[r2SCAN+U+rVV10] Mn13Ge2I24 (P-1) (remark: the magnetic order is undecided): net spin moment = 0.59 Bohr magnetons per atom